r2SCAN meta-GGA predicts that a (10-10)-oriented Ta2V4O9 surface [#165] has a surface energy σ of 1.55 J/m^2.

r2SCAN+rVV10 predicts that a (10-17)-oriented CsAcO2 surface [#166] has a surface energy σ of 0.57 J/m^2.